Calculated properties

- Lu3HfZn2Al6 (R3m): PBEsol average DOS within approximately ±0.4 eV of the Fermi level 0.581 states/eV per atom
- orthorhombic TlPbI₃ (Cmcm), +2.4% biaxial strain in the (001) plane: PET-MAD-S 1.6 (machine-learned potential) energy relative to the unstrained structure 3.977 meV atom⁻¹, ⟨σ_∥⟩ (tension positive) 0.617 GPa
- orthorhombic Mn₂Fe₅Co (Imm2): PBEsol cell volume per atom 9.9 Å^3/atom
- YPd2Zn (R-3m): r²SCAN average DOS within approximately ±0.2 eV of the Fermi level 0.456 states/eV per atom, avg. Fermi velocity v_F 6.296 10⁵ m/s, E − E(Pmma) -69.76 meV atom⁻¹
- orthorhombic BaLuCuS₂Se (Cmcm): SCAN0 calculated VBM–CBM gap 2.81 eV
- monoclinic HfTi₃Se₈ (C2/m), at 0.5 GPa: r²SCAN cell volume per atom 22.5 Å^3/atom
- monoclinic In₃GaAl₂N₆ (Cm): PET-MAD-S 1.6 (machine-learned potential) formation energy per atom -0.66 eV/atom
- tetragonal LuTeSe₂O (P4/nmm): MACE-MPA-0 (machine-learned potential) lowest zone-center optical phonon frequency (negative if imaginary) 23.32 cm⁻¹